First-principles data

Within r2SCAN with HSE06 band edges, the arsenic vacancy in löllingite (FeAs₂) (in the growth regime where the defect forms most readily) (remark: further charges may be stable) is found to have a formation energy at the VBM for charge state +2 of 1.41 eV, a formation energy at the VBM for charge state +1 of 1.92 eV, a formation energy at the VBM for charge state 0 of 2.89 eV and a formation energy at the VBM for charge state -1 of 3.72 eV.

Within r2SCAN with HSE06 band edges, O vacancy in HfSnO4 [Cmmm] (site 4i at 0 0.31 0, in the growth that favours it most) is found to have a formation energy with the Fermi level at midgap of 1.22 eV.